Calculated properties

OH⁻ attack on a SiF₃-N(CH₃)₂ cluster representing SiCN with Si–N bond rupture in aqueous medium, microsolvated by 3 extra waters, 1 mol/L etchant, associative route
functional: DLPNO-CCSD(T)/CBS//B3LYP-D4 plus ωB97M-V/SMD solvation
remark: this method missed its lab check; no saddle was found, so a constrained structure stands in for it
Gibbs free energy of the fourth transition state (Si-N bond cleavage) relative to the separated reactants at 25 °C: -60.8 kJ mol⁻¹

gas-phase ion-pair formation e⁻ + NMe3 → NMe2⁺ (rearranged) + CH3⁻ + e⁻, parent molecule: trimethylamine
functional: B2GP-PLYP-D3(BJ)//ωB97X-D3(BJ)
remark: not checked against measurements
thermochemical onset at 0 K: 8.98 eV

extra O atom at an interstitial site near the amorphous HfO₂/amorphous InGaZn₄O₇ interface, amorphous InGaZn₄O₇ layer, 1.0 Å away from interface 2, bonded to 2 oxygen when the charge is +2, and to 2 hafnium and 1 zinc when it is -2, Fermi level at the top of the valence band of amorphous InGaZn₄O₇, with respect to O₂ molecules
functional: r2SCAN meta-GGA
remark: one site in one model; includes a wider rearrangement of the stack; not converged with the cell's size; its depth differs with its charge; not checked against measurements
formation energy for a defect charge of -2: 2.78 eV

antiferrodistortive TiSrO₃, iridium-for-titanium substitution, total magnetic moment 2 μB for q = +1 and 1 μB for q = 0
functional: DD-r2SCAN
remark: the carrier changes its orbital on the way; depends on the cell's size; may include a distortion of the host itself; from an extrapolated curve; such barriers missed their lab check, and real ones can be far lower
classical barrier for electron capture at charge state +1 (configuration-coordinate diagram): 0.30 eV
classical thermal barrier for hole capture from the 1D configuration-coordinate model, starting charge state 0: 0.28 eV

MgO (magnesium oxide), hafnium-for-magnesium substitution, charge 0, spin 1, about C2h symmetry, nucleus: Mg with 6 O at 2.10 to 2.18 Å, 2.95 Å from the atom with the most spin, mean of 2 alike
functional: HSE06 hybrid DFT
remark: the isotropic part lacks core polarization
²⁵Mg HFC principal component Aii (smallest in magnitude): -2.12 MHz
intermediate-magnitude principal value of the ²⁵Mg hyperfine tensor: -2.24 MHz
largest-magnitude principal value of the ²⁵Mg hyperfine tensor: -3.28 MHz

dissociative electron capture by La(OAc)₃ in the gas phase giving La(OAc)₂ + OAc⁻
functional: r2SCAN-D4//ωB97X-D3(BJ)
remark: not checked against measurements
thermochemical onset at 0 K: 2.67 eV

amorphous phase of In-Ga-Zn-O with 3:2:1 cation stoichiometry, In atom (bonded to 5 O; 3.13 Å from the defect) at interstitial H (charge +1; as a hydroxyl; nearest metals In at 2.5 Å, In at 2.5 Å, In at 2.6 Å, In at 3.1 Å and Ga at 3.3 Å)
functional: LAK on r2SCAN geometries
remark: such values missed their lab check, which had only other elements; a learned potential made the glass
indium-115 quadrupolar coupling C_Q: -128 MHz

monoclinic ZrO₂, iron-for-zirconium substitution, total magnetic moment 5 μB for q = +1 and 4 μB for q = 0
functional: DD-r2SCAN
remark: the spin is unsure; a lower electronic state was found; the host also self-traps holes; from an extrapolated curve; such barriers missed their lab check, and real ones can be far lower
classical thermal barrier for hole capture from the 1D configuration-coordinate model, starting charge state 0: 0.00 eV
Marcus barrier for hole capture in charge state 0: 0.00 eV

one Cs atom on a free-standing h-BN sheet, one layer thick, with a 21.8° grain boundary built from 5-7 dislocation cores with N-N bonds, adatom arriving from the upper side, at its relaxed position
functional: r2SCAN+rVV10
remark: this method missed its lab check
out-of-plane position relative to the sheet center plane: 3.26 Å

hydroxylated α-Al₂O₃(0001), with 15.3 bridging OH per nm², reaction O-H* + SiMe2(OMe)2 → O-SiMe2(OMe)* + MeOH (first ligand exchange), slab area 1.37 nm² per cell
functional: r2SCAN+rVV10
remark: not checked against measurements
E_ads before reaction (negative = bound): -0.82 eV
ΔE from infinitely separated reactants to infinitely separated products: -0.12 eV
reaction energy ΔE at the best site sampled, with reactants and products at infinite separation: -0.24 eV
net energy change for adsorption plus surface reaction, starting from separated reactants and excluding product desorption: -0.84 eV
ΔE_des (gaseous product): 0.72 eV

amorphous indium-zinc oxide (1:5 In:Zn), Zn atom (bonded to 4 O; to 5 O without the defect; 2.72 Å from the defect) at an O vacancy with one H 3.5 Å away (charge -1; as H on metal; the missing O was bonded to 1 In and 3 Zn; the metals nearest to the vacant site are In at 1.6 Å, Zn at 1.9 Å, Zn at 2.6 Å, Zn at 2.6 Å and Zn at 3.0 Å)
functional: r2SCAN meta-GGA
remark: not checked against measurements; a learned potential made the glass; metals trap two of the electrons, and in HSE06 such forms are almost never as stable as charge +1; includes a lasting rearrangement of the glass; without the cell's charged background, about 0.2 eV higher per unit of positive charge; with the core hole its sign may differ
initial-state Zn 1s core-level binding energy shift relative to the Zn average in the defect-free film: -0.25 eV
initial-state Zn 1s core-level binding energy shift relative to the same atom in the defect-free structure: -0.22 eV

In₃AlAs₄ (indium aluminum arsenide) [No. 215], iridium-for-aluminum substitution, ordered alloy
functional: HSE06 hybrid DFT
remark: a charge may not be stable
highest thermodynamically stable charge state: 2 e

a shorted capacitor of polar (Pca21) ZrO2 (001) between Ti-ended TiN(111) electrodes, 8 cation planes thick, rock-salt TiN strained to fit the film, abrupt single-domain model, polarization counted from cubic fluorite, with 1 O removed for each outermost cation at its top interface
functional: TASK on r2SCAN+rVV10 geometries
remark: not checked against measurements; a band edge is near the Fermi level in r2SCAN+rVV10, so carriers may spill into the film; electrons in the film probably pin an interface's barrier
ΦBn(P↑) − ΦBn(P↓), averaged over both interfaces: -0.32 eV

amorphous phase of In-Ga-Zn-O with 1:2:1 cation stoichiometry, O atom (bonded to 1 In, 2 Ga and 1 Zn at 1.88 to 2.18 Å), sample 8, generated by quenching, no defect introduced
functional: LAK on r2SCAN geometries
remark: such values missed their lab check; a learned potential made the glass
¹⁷O quadrupole coupling constant (C_Q): 3.49 MHz

(2×1)-reconstructed Ge(100) with SH/H-capped dimers (one of each per dimer), every SH on the same side of the row, etch step (*Ge)2(*GeH)Ge(SH) + HF(g) → (*Ge)2GeF(SH) + *GeH2 (HF breaking the Ge-Ge dimer bond), site atom Ge initially bonded to S (2.26 Å) and three Ge (2.45, 2.46, 2.50 Å), 1.28 nm² supercell
functional: HSE06-D3(BJ)//r2SCAN+rVV10
remark: not checked against measurements
reactant adsorption energy before reaction (negative means binding): -0.44 eV
reaction energy relative to the separated reactants: -0.24 eV

CaF2 [Fm-3m], interstitial Cl
functional: DD-RSH-CAM
remark: a lower state may be missing; the guest may have taken a host atom's site; the carriers may be the host's own; a charge may not be stable; the host's gap may be too wide; this method missed its lab check
(+/3+) thermodynamic transition level above the valence band edge: 3.38 eV
(+/3+) thermodynamic transition level below the conduction band edge: 9.96 eV

amorphous gallium-zinc oxide (2:1 Ga:Zn), O atom (bonded to 2 Ga and 1 Zn; 2.95 Å from the defect) at interstitial H (charge -1; as a hydroxyl; nearest metals Ga at 2.4 Å, Zn at 2.5 Å, Zn at 2.7 Å, Ga at 3.2 Å and Ga at 3.2 Å)
functional: r2SCAN meta-GGA
remark: not checked against measurements; a learned potential made the glass; metals trap two of the electrons; without the cell's charged background, about 0.2 eV higher per unit of positive charge; with the core hole its sign may differ
initial-state O 1s core-level binding energy shift relative to the O average in the defect-free film: 0.13 eV
initial-state O 1s core-level binding energy shift relative to the same atom in the defect-free structure: -0.29 eV

luzonite AlGa₃As₄ [No. 215], vanadium-for-aluminum substitution, ordered alloy
functional: DD-RSH-CAM
remark: less sure for a partly filled d or f shell; this method missed its lab check
(-/0) thermodynamic transition level above the valence band edge: 1.25 eV
(-/0) thermodynamic transition level below the conduction band edge: 0.65 eV

chlorine-terminated Ge(001)-2×1 surface, reaction SiH2Cl2(g) + Cl* → H* + SiHCl3(g) (exchange with a surface group; the two bonds swap partners) at a surface Sn atom next to Ge, periodic surface cell, 2.56 nm²
functional: r2SCAN+rVV10
remark: not checked against measurements
reactant adsorption energy (negative if bound): -0.27 eV
reaction energy after desorption of the gaseous product, relative to the separated reactants: -0.15 eV
E_rxn with the gaseous product still adsorbed, relative to the separated reactants: -0.46 eV
energy required to desorb the gaseous product: 0.32 eV

short-circuited Ti(0001)/wurtzite Zn₀.₆₇Mg₀.₃₃O(0001)/Ti(0001) capacitor, 8-cation-layer film, minority cations ordered in zigzag chains, hcp-Ti electrodes strained to the film lattice, monodomain
functional: r2SCAN+rVV10
remark: this method missed its lab check; an electrode reconstructed; an interface reacted; a band edge is near the Fermi level in r2SCAN+rVV10, so carriers may spill into the film; includes any change in the interface's bonding
ferroelectric modulation of the electron barrier height (polarisation away from minus towards the electrode): -0.26 eV
eff. screening length: -0.014 Å

HfZrO₄ (hafnium zirconium oxide) [No. 7], gallium-for-hafnium substitution adjacent to a tantalum-for-hafnium substitution, polar orthorhombic phase, Hf and Zr in alternate (001) planes, charge 0, atom: Ta with 7 O at 1.93 to 2.24 Å, part of the defect
functional: r2SCAN ΔSCF
remark: such values missed their lab check, which had only other elements; the frozen core may make Ta's shifts 10 to 20% too large
ΔEB(Ta 4f) relative to Ta_Hf (q = +1): -0.32 eV
initial-state term of ΔEB(Ta 4f) (reference: Ta on the Hf site, defect charge +1): -0.34 eV
final-state contribution to the Ta 4f core-level shift relative to Ta on the Hf site in charge state +1: 0.02 eV

gaseous GaMe3(CO), name: carbonyltrimethylgallium
functional: G0W0@ωB97X-D3(BJ)//ωB97X-D3(BJ)
binding energy of the occupied level numbered 1 from the HOMO, degenerate sets counted once: 9.6 eV

α-cristobalite SiO₂(101) slab bearing 4.9 single silanols (≡Si-OH) per square nanometer of surface, band of the torsion of CH3 bonded to N (mixed with the skeletal bend at N bonded to two C and Si; one mode per cell) at the reacting site after the step Hf-O-H* + SiH(NMe2)3 → Hf-O-SiH(NMe2)2* + HNMe2 (earlier: HfCl4 binds at O-H and loses Cl as HCl, then H2O replaces the grafted group's Cl with OH, releasing HCl (three times)), supercell cross-section 1.6 nm²
functional: rev-vdW-DF2
remark: not checked against measurements; the product may have lower forms
IIR per cell (E ⊥ surface): 2.1 km/mol

GaN (gallium nitride), manganese-for-gallium substitution adjacent to a phosphorus-for-nitrogen substitution, charge 0, C3v symmetry, local vibrational mode: the 2nd highest of 2, 2-fold degenerate, in a phonon gap
functional: r2SCAN meta-GGA
remark: its lab check passed, but had no case like this
harmonic vibrational frequency: 444 cm⁻¹